Within r2SCAN, SnC7 (P-43m, cubic) is found to have an average electron effective mass of 0.46 m0.
Mg3HgTeSe3 (R3m) was studied in PBEsol+D3, where its average electron effective mass equals 0.14 m0.
WMo2STe5 (Cm, monoclinic) was studied in r²SCAN+rVV10, where its average electron effective mass equals 0.61 m0.
Within r2SCAN, InGaAl6Sb8 (Cm) is found to have an average electron effective mass of 0.13 m0.
BiTeSeCl4 (P-1, triclinic) was studied in r²SCAN+D3(BJ) (remark: doubtful), where its average electron effective mass equals 3.62 m0.
Within MGGAC, an atomically thin sheet of CdAt2 (R-3m, rhombohedral) (2 layers) is found to have an average electron effective mass of 0.41 m0.
Within LDA, Cd6Se4TeS (C222) (remark: doubtful: the gap is so narrow that the bands may be inverted) is found to have an average electron effective mass of 0.04 m0.
Zr3Pd4Sb2As2 (I-42m, tetragonal) was studied in rSCAN, where its average electron effective mass equals 0.30 m0.
Within r²SCAN+D4, Bi5SbSe3Te6 (Cm, monoclinic) is found to have an average electron effective mass of 0.13 m0.
Within rVV10, PbGe2Br6 (C2/m, monoclinic) is found to have an average electron effective mass of 0.38 m0.
Within rev-vdW-DF2, Ga2TeS4 (C2/m, monoclinic) is found to have an average electron effective mass of 0.41 m0.
Au2FeCoF12 (P-1, triclinic) was studied in r²SCAN+rVV10 (remark: doubtful), where its average electron effective mass equals 2.47 m0.